Relaxed structures from a DFT study of interstitial O at the perfect basal screw dislocation in GaN (P63mc)

They can include metastable forms and reference structures, such as a clean host or a free molecule. Learned potentials proposed many of the starting structures, and made any amorphous part.

The defect in the dipole's cell (Ga288N288O, charge -2), relaxed in r2SCAN:
577
Lattice="16.6421 -15.5336 1.5917 16.5744 15.5336 -1.592 0 0 12.7345" pbc="T T T"
N 23.262 7.453 -0.707
Ga 10.366 8.076 -0.616
N 12.208 7.443 -0.464
Ga 21.43 8.099 -0.534
N 21.433 10.055 -0.5
Ga 12.202 10.685 -0.459
N 21.39 4.947 -0.447
Ga 12.215 5.499 -0.417
N 17.729 7.475 -0.418
Ga 15.889 8.104 -0.398
N 15.896 10.051 -0.388
Ga 17.732 10.693 -0.391
N 15.89 4.874 -0.329
Ga 17.725 5.526 -0.349
N 17.736 12.642 -0.31
Ga 15.893 13.278 -0.272
N 12.199 2.26 -0.195
N 17.702 2.289 -0.183
Ga 15.875 2.925 -0.173
N 21.325 -0.294 0.047
N 15.901 -0.313 0.104
Ga 17.721 0.34 0.058
Ga 12.238 0.316 0.166
N 3.866 2.279 0.219
Ga 29.733 2.914 0.231
N 17.762 -2.896 0.297
Ga 15.927 -2.263 0.277
N 26.06 2.337 0.332
N 12.246 -2.917 0.376
Ga 21.47 -2.24 0.392
N 10.429 -0.326 0.368
Ga 10.413 -2.271 0.523
N 10.405 -5.495 0.647
Ga 7.608 2.902 0.566
N 7.611 4.848 0.617
Ga 26.032 5.459 0.62
Ga 23.319 -4.804 0.684
N 23.31 -2.832 0.693
Ga 6.7 -4.848 0.931
Ga 24.187 2.767 0.937
N 24.205 4.821 0.93
Ga 24.2 8.075 0.868
N 27.021 -5.522 0.957
N 6.69 -2.89 0.962
Ga 9.441 5.486 0.97
N 9.432 7.432 0.966
Ga 27 -2.246 1.149
O 24.175 0.691 1.106
N 20.488 7.494 1.075
Ga 13.13 8.091 1.135
N 13.139 10.034 1.132
Ga 20.502 10.683 1.111
N 28.855 -2.907 1.247
Ga 4.855 -2.269 1.179
N 9.391 2.242 1.239
N 13.142 4.855 1.195
N 18.644 4.894 1.246
Ga 20.481 5.55 1.158
N 14.972 7.458 1.193
Ga 18.651 8.113 1.169
N 18.658 10.061 1.191
Ga 14.97 10.687 1.209
Ga 6.646 0.351 1.324
N 20.454 2.316 1.304
Ga 14.974 5.51 1.254
N 14.983 12.632 1.305
Ga 18.658 13.274 1.291
N 4.843 -0.317 1.401
N 27.003 -0.311 1.401
N 14.96 2.274 1.438
Ga 13.129 2.911 1.386
Ga 18.63 2.942 1.383
N 32.549 -0.308 1.493
Ga 1.153 0.336 1.502
Ga 28.817 0.321 1.5
Ga 20.456 0.371 1.625
N 18.645 -0.304 1.663
Ga 14.994 0.325 1.687
N 15.007 -13.249 1.752
Ga 18.684 -12.605 1.769
N 13.171 -0.323 1.773
N 28.812 2.275 1.818
Ga 4.797 2.929 1.85
N 18.701 -10.655 1.92
Ga 15.012 -10.026 1.932
N 15.007 -2.904 1.888
Ga 13.17 -2.272 1.941
Ga 18.697 -2.255 1.877
N 13.181 -10.664 1.999
Ga 20.537 -10.017 2.002
N 15.012 -8.073 1.993
Ga 18.7 -7.429 2.007
N 18.7 -5.48 1.987
Ga 15.012 -4.854 1.984
N 20.528 -2.89 1.982
Ga 9.445 0.315 1.952
N 6.591 2.241 2.032
Ga 26.957 2.888 1.975
N 20.535 -8.073 2.092
Ga 13.169 -7.446 2.062
N 13.174 -5.494 2.068
Ga 20.545 -4.84 2.064
N 9.461 -8.097 2.227
N 9.462 -2.907 2.157
N 26.987 4.852 2.184
Ga 6.664 5.488 2.2
Ga 24.236 -7.448 2.314
N 24.247 -5.503 2.293
Ga 9.471 -4.861 2.251
Ga 24.32 -2.352 2.413
N 7.633 -5.493 2.499
Ga 7.641 -2.258 2.543
Ga 23.281 5.453 2.537
N 23.266 7.435 2.477
Ga 26.112 -4.91 2.561
N 10.386 4.842 2.601
Ga 10.372 8.058 2.582
N 26.161 -3.013 2.692
N 23.146 2.382 2.703
N 21.402 4.922 2.74
N 12.216 7.435 2.721
Ga 21.436 8.093 2.653
N 21.435 10.051 2.685
Ga 12.216 10.667 2.729
N 3.922 -2.896 2.77
N 7.691 -0.314 2.76
Ga 23.241 0.448 2.816
Ga 10.374 2.902 2.829
Ga 12.219 5.493 2.767
Ga 17.731 5.52 2.84
N 17.731 7.47 2.768
Ga 15.891 8.1 2.787
N 15.897 10.048 2.798
Ga 17.733 10.692 2.794
Ga 29.778 -2.261 2.869
Ga 21.363 2.976 2.881
N 15.895 4.871 2.857
N 17.738 12.641 2.876
Ga 15.895 13.276 2.914
Ga 3.905 0.343 3.043
N 12.2 2.259 2.988
N 17.718 2.287 3.004
Ga 15.888 2.921 3.012
N 2.085 -0.309 3.067
N 29.811 -0.314 3.055
Ga 31.62 0.332 3.102
N 24.574 -0.72 3.181
N 21.456 -0.294 3.193
Ga 17.758 0.338 3.25
Ga 26.131 0.253 3.158
N 17.765 -13.251 3.338
N 15.926 -0.311 3.292
Ga 12.238 0.315 3.35
Ga 15.928 -12.61 3.354
N 3.865 2.277 3.402
Ga 29.742 2.917 3.409
N 15.943 -10.659 3.509
Ga 17.776 -10.017 3.517
N 17.769 -2.892 3.48
Ga 15.934 -2.262 3.461
N 21.464 -10.657 3.598
Ga 12.239 -10.039 3.61
N 17.777 -8.067 3.593
Ga 15.936 -7.436 3.583
N 15.938 -5.485 3.576
Ga 17.779 -4.842 3.57
N 12.244 -2.918 3.56
Ga 21.513 -2.252 3.562
N 10.429 -0.327 3.552
N 26.018 2.241 3.595
N 12.24 -8.08 3.659
Ga 21.461 -7.45 3.704
N 21.454 -5.515 3.671
Ga 12.243 -4.868 3.664
Ga 10.412 -2.272 3.707
Ga 10.393 -7.461 3.804
N 10.404 -5.501 3.828
Ga 7.608 2.9 3.75
N 7.611 4.845 3.803
Ga 26.046 5.475 3.811
N 23.302 -8.099 3.885
Ga 23.303 -4.897 3.89
N 23.263 -3 3.926
Ga 24.2 8.076 4.046
Ga 6.701 -4.85 4.113
N 6.69 -2.892 4.145
N 24.218 4.845 4.136
N 27.036 -5.547 4.17
Ga 24.204 2.858 4.193
Ga 9.444 5.477 4.158
N 9.437 7.418 4.159
Ga 27.047 -2.276 4.337
Ga 20.494 5.532 4.343
N 20.493 7.481 4.261
Ga 13.132 8.086 4.322
N 13.144 10.028 4.327
Ga 20.503 10.683 4.294
N 28.895 -2.932 4.441
Ga 4.854 -2.27 4.362
N 9.391 2.242 4.423
N 13.142 4.855 4.381
N 18.654 4.884 4.434
Ga 14.975 5.507 4.438
N 14.974 7.455 4.379
Ga 18.655 8.107 4.353
N 18.66 10.057 4.375
Ga 14.973 10.684 4.396
Ga 6.645 0.35 4.507
N 20.461 2.293 4.509
N 14.991 12.629 4.495
Ga 18.658 13.274 4.476
N 27.196 -0.353 4.647
N 4.841 -0.318 4.585
N 14.962 2.273 4.618
Ga 13.13 2.91 4.569
Ga 18.643 2.929 4.577
N 32.552 -0.308 4.679
Ga 1.157 0.336 4.687
Ga 28.934 0.327 4.705
N 18.718 -0.297 4.847
Ga 20.576 0.35 4.799
N 15.013 -13.251 4.934
Ga 18.683 -12.606 4.95
Ga 14.999 0.325 4.865
N 13.174 -0.323 4.954
N 28.843 2.281 5.006
Ga 4.796 2.927 5.033
N 18.7 -10.657 5.102
Ga 15.014 -10.025 5.112
N 15.008 -2.905 5.068
Ga 13.171 -2.273 5.122
Ga 18.711 -2.249 5.057
Ga 9.444 0.315 5.134
N 13.183 -10.663 5.179
Ga 20.536 -10.02 5.19
N 15.012 -8.072 5.175
Ga 13.167 -7.448 5.241
Ga 18.702 -7.427 5.191
N 13.174 -5.496 5.25
N 18.702 -5.479 5.171
Ga 15.012 -4.855 5.165
Ga 20.549 -4.835 5.24
N 20.535 -2.881 5.159
N 6.591 2.24 5.217
Ga 26.988 2.89 5.171
N 20.534 -8.078 5.285
N 9.462 -2.908 5.34
N 9.464 -8.091 5.414
Ga 9.471 -4.862 5.432
N 27 4.855 5.366
Ga 6.663 5.486 5.387
Ga 24.243 -7.466 5.508
N 24.259 -5.535 5.49
Ga 24.309 -2.216 5.459
N 7.633 -5.494 5.682
Ga 26.097 -4.88 5.74
Ga 7.641 -2.258 5.725
N 24.563 -0.402 5.69
Ga 23.278 5.487 5.728
N 23.266 7.451 5.662
N 10.386 4.84 5.788
Ga 10.367 8.076 5.765
Ga 21.432 8.098 5.836
N 26.119 -2.966 5.868
N 7.69 -0.314 5.942
N 23.205 2.268 5.882
N 21.422 4.893 5.926
N 12.209 7.441 5.907
N 21.435 10.054 5.869
Ga 12.209 10.672 5.912
N 3.922 -2.896 5.954
Ga 10.374 2.902 6.014
N 15.895 4.87 6.042
Ga 12.215 5.497 5.95
Ga 17.732 5.517 6.02
N 17.731 7.468 5.95
Ga 15.891 8.1 5.971
N 15.899 10.047 5.985
Ga 17.734 10.69 5.978
Ga 29.789 -2.264 6.062
Ga 21.411 2.936 6.059
N 17.739 12.639 6.062
Ga 15.897 13.276 6.104
Ga 3.905 0.343 6.228
N 12.199 2.259 6.17
N 17.712 2.283 6.185
Ga 15.885 2.92 6.194
N 2.085 -0.309 6.254
N 29.847 -0.319 6.283
Ga 26.162 0.281 6.262
Ga 31.644 0.334 6.307
Ga 17.769 0.334 6.413
N 17.768 -13.251 6.522
Ga 15.932 -12.609 6.536
N 15.932 -0.311 6.466
N 21.452 -0.307 6.479
Ga 12.237 0.315 6.529
Ga 15.935 -2.262 6.64
Ga 23.256 0.384 6.601
N 3.866 2.278 6.587
Ga 29.758 2.922 6.6
N 15.944 -10.658 6.691
Ga 17.777 -10.016 6.699
Ga 17.779 -4.842 6.75
N 12.245 -2.917 6.741
N 17.77 -2.893 6.656
Ga 21.5 -2.265 6.75
N 10.428 -0.326 6.733
N 21.464 -10.66 6.783
Ga 12.251 -10.036 6.794
N 12.243 -8.078 6.843
N 17.776 -8.067 6.775
Ga 15.936 -7.435 6.765
N 15.938 -5.485 6.759
Ga 12.245 -4.866 6.846
N 26.048 2.268 6.781
Ga 21.47 -7.435 6.886
N 21.472 -5.49 6.852
Ga 10.413 -2.271 6.888
Ga 7.609 2.902 6.936
Ga 10.398 -7.454 6.987
N 10.406 -5.496 7.011
Ga 23.322 -4.84 7.042
N 23.306 -2.914 7.04
N 7.612 4.848 6.988
Ga 26.058 5.488 6.991
N 23.3 -8.103 7.074
Ga 24.204 8.09 7.23
Ga 6.701 -4.847 7.295
N 6.69 -2.89 7.328
Ga 24.239 2.902 7.348
N 24.222 4.866 7.313
Ga 9.442 5.487 7.34
N 9.431 7.432 7.34
N 27.023 -5.521 7.355
N 20.493 7.475 7.439
Ga 4.854 -2.268 7.545
Ga 27.03 -2.266 7.508
Ga 20.495 5.523 7.518
Ga 13.128 8.093 7.506
Ga 18.655 8.106 7.535
N 13.137 10.037 7.511
Ga 20.502 10.688 7.477
N 28.873 -2.922 7.624
N 9.391 2.242 7.608
N 13.138 4.858 7.565
N 18.652 4.885 7.615
Ga 14.971 5.51 7.619
N 14.969 7.458 7.561
N 18.662 10.056 7.559
Ga 14.968 10.687 7.579
Ga 6.645 0.352 7.691
N 20.455 2.29 7.684
N 14.977 12.633 7.679
Ga 18.659 13.276 7.661
N 4.841 -0.316 7.769
N 27.125 -0.339 7.819
N 14.954 2.273 7.797
Ga 13.125 2.913 7.751
Ga 18.637 2.932 7.753
N 32.561 -0.31 7.882
Ga 1.161 0.338 7.879
Ga 28.895 0.325 7.892
N 18.668 -0.306 8.037
Ga 14.992 0.324 8.038
Ga 20.495 0.348 8.011
N 15.027 -13.248 8.121
Ga 18.685 -12.604 8.134
N 13.169 -0.323 8.133
N 15.007 -2.905 8.248
Ga 18.698 -2.258 8.239
N 28.845 2.282 8.187
Ga 4.797 2.932 8.217
N 18.702 -10.654 8.286
Ga 15.021 -10.023 8.297
Ga 15.013 -4.855 8.347
N 20.527 -2.892 8.343
Ga 13.171 -2.272 8.304
Ga 9.444 0.315 8.318
N 13.19 -10.659 8.365
Ga 20.538 -10.014 8.371
N 15.015 -8.07 8.359
Ga 13.171 -7.445 8.425
Ga 18.701 -7.428 8.373
N 13.175 -5.493 8.432
N 18.701 -5.481 8.352
Ga 20.547 -4.841 8.423
N 6.591 2.242 8.401
Ga 27.001 2.908 8.353
N 20.537 -8.069 8.464
N 9.463 -2.903 8.522
N 24.358 -0.318 8.466
N 27.006 4.87 8.548
N 9.467 -8.082 8.595
Ga 9.474 -4.855 8.615
Ga 24.259 -2.231 8.631
Ga 6.664 5.496 8.569
Ga 24.238 -7.446 8.685
N 24.248 -5.505 8.661
N 23.262 7.469 8.84
N 7.636 -5.484 8.864
Ga 26.081 -4.85 8.924
Ga 7.641 -2.256 8.909
Ga 23.269 5.513 8.904
Ga 10.36 8.09 8.945
N 23.19 2.272 9.017
N 10.384 4.845 8.97
Ga 21.427 8.107 9.014
N 3.923 -2.893 9.137
N 26.077 -2.916 9.052
N 7.69 -0.312 9.126
N 21.419 4.9 9.108
Ga 12.212 5.503 9.134
N 12.202 7.449 9.089
N 17.728 7.472 9.132
N 21.434 10.06 9.05
Ga 12.199 10.683 9.095
Ga 29.773 -2.258 9.246
Ga 10.373 2.905 9.197
Ga 21.396 2.944 9.234
N 15.889 4.873 9.222
Ga 17.724 5.522 9.198
Ga 15.889 8.103 9.153
N 15.897 10.051 9.166
Ga 17.733 10.692 9.16
N 17.735 12.641 9.243
Ga 15.893 13.278 9.285
N 2.089 -0.308 9.443
Ga 3.907 0.345 9.413
Ga 26.025 0.301 9.382
N 12.198 2.26 9.354
N 17.695 2.285 9.359
Ga 15.872 2.924 9.373
N 29.81 -0.315 9.47
Ga 31.619 0.333 9.493
N 15.9 -0.315 9.648
Ga 17.721 0.337 9.592
N 17.774 -13.249 9.708
Ga 15.939 -12.608 9.725
N 21.393 -0.304 9.66
Ga 12.237 0.315 9.712
Ga 23.21 0.368 9.713
N 17.764 -2.898 9.84
Ga 15.928 -2.265 9.824
N 3.867 2.28 9.771
Ga 29.761 2.921 9.783
N 15.948 -10.656 9.877
Ga 17.78 -10.015 9.884
Ga 15.936 -7.435 9.95
N 15.937 -5.485 9.943
Ga 17.778 -4.846 9.933
N 12.246 -2.915 9.924
Ga 21.463 -2.26 9.937
N 10.428 -0.325 9.917
N 26.007 2.28 9.925
N 21.465 -10.653 9.966
Ga 12.258 -10.028 9.979
N 12.246 -8.072 10.026
N 17.778 -8.066 9.96
N 21.465 -5.488 10.039
Ga 12.247 -4.863 10.029
Ga 21.468 -7.433 10.071
Ga 10.413 -2.27 10.073
Ga 7.608 2.904 10.118
Ga 10.402 -7.443 10.17
N 10.407 -5.488 10.194
Ga 23.308 -4.837 10.22
N 23.279 -2.904 10.203
N 7.611 4.849 10.169
Ga 26.06 5.514 10.167
N 23.302 -8.089 10.255
Ga 24.199 8.088 10.419
N 27.01 -5.5 10.531
Ga 6.701 -4.845 10.48
N 6.691 -2.888 10.512
Ga 24.211 2.968 10.471
N 24.223 4.912 10.472
Ga 9.439 5.49 10.52
N 9.425 7.435 10.517
N 20.489 7.49 10.617
Ga 4.855 -2.267 10.729
Ga 27.006 -2.23 10.697
N 13.138 4.859 10.745
Ga 20.481 5.544 10.691
N 14.969 7.461 10.744
Ga 13.127 8.097 10.687
Ga 18.651 8.112 10.717
N 13.136 10.042 10.688
N 18.659 10.06 10.741
Ga 20.502 10.687 10.661
N 28.847 -2.908 10.806
N 9.391 2.243 10.791
N 18.641 4.894 10.794
Ga 14.97 5.512 10.803
Ga 14.967 10.69 10.76
Ga 18.658 13.276 10.842
Ga 6.647 0.352 10.874
N 20.416 2.301 10.851
Ga 13.125 2.914 10.936
Ga 18.607 2.944 10.927
N 14.973 12.637 10.858
N 4.844 -0.316 10.953
N 27.008 -0.303 10.971
N 14.956 2.275 10.984
N 32.55 -0.308 11.061
Ga 1.153 0.338 11.061
Ga 28.814 0.328 11.065
N 18.609 -0.313 11.21
Ga 14.986 0.325 11.229
Ga 20.404 0.359 11.165
N 15.026 -13.249 11.303
Ga 18.686 -12.603 11.321
N 13.165 -0.323 11.32
N 15.006 -2.905 11.435
Ga 18.685 -2.262 11.426
N 24.264 -0.312 11.373
N 28.832 2.284 11.354
Ga 4.798 2.93 11.401
N 13.192 -10.658 11.549
N 18.703 -10.653 11.472
Ga 15.021 -10.022 11.482
N 15.015 -8.07 11.543
N 18.699 -5.48 11.539
Ga 15.012 -4.854 11.533
N 20.521 -2.891 11.536
Ga 13.169 -2.272 11.49
Ga 9.446 0.316 11.503
Ga 26.996 2.923 11.501
Ga 20.539 -10.011 11.557
Ga 13.171 -7.442 11.611
Ga 18.7 -7.428 11.559
N 13.174 -5.491 11.617
Ga 20.544 -4.839 11.613
N 6.592 2.241 11.584
N 20.538 -8.065 11.651
N 9.464 -2.905 11.707
N 27.001 4.884 11.715
N 9.467 -8.063 11.775
N 24.237 -5.483 11.846
Ga 9.473 -4.859 11.801
Ga 24.228 -2.207 11.801
Ga 6.664 5.494 11.751
Ga 24.234 -7.433 11.87
N 7.633 -5.484 12.05
Ga 26.073 -4.836 12.107
Ga 7.641 -2.257 12.094
N 23.133 2.437 12.058
Ga 23.272 5.481 12.103
N 26.05 -2.894 12.231
N 10.384 4.845 12.151
N 3.922 -2.893 12.32
N 7.691 -0.313 12.31
Ga 29.768 -2.253 12.422
Ga 10.373 2.905 12.38
Ga 21.344 3.015 12.384
Ga 23.007 0.529 12.463
N 2.088 -0.308 12.621
N 29.781 -0.309 12.626
Ga 3.907 0.344 12.595
Ga 25.892 0.38 12.639
Ga 31.599 0.333 12.665
N 17.768 -13.249 12.892
Ga 15.932 -12.609 12.911
N 15.944 -10.658 13.063
N 21.465 -10.656 13.148
Ga 17.777 -10.016 13.069
N 17.775 -8.067 13.144
Ga 15.935 -7.436 13.135
N 15.935 -5.485 13.128
Ga 17.776 -4.845 13.121
Ga 12.253 -10.026 13.161
N 12.246 -8.07 13.21
N 21.478 -5.475 13.226
Ga 12.245 -4.866 13.216
Ga 21.472 -7.425 13.256
N 23.302 -8.093 13.435
Ga 10.397 -7.454 13.362
